Formula	Case	Method	Remark	Zn 1s BE shift (initial state only) vs. mean Zn BE of the defect-free film [eV]	Initial-state contribution to the Zn 1s binding energy shift, referenced to the same atom with no defect present [eV]
low-density amorphous structure of InGaZnO4 at 4.75 grams per cubic centimetre	Zn atom (bonded to 5 O; 3.71 Å from the defect) at an O vacancy (charge 0; the missing O was bonded to 1 In and 2 Ga; nearest metals In at 1.6 Å, Ga at 1.6 Å, Ga at 2.5 Å, Ga at 3.3 Å and Ga at 3.6 Å)	DFT-r2SCAN	not checked against measurements; a learned potential made the glass; includes a lasting rearrangement of the glass; with the core hole its sign may differ	-0.11	-0.07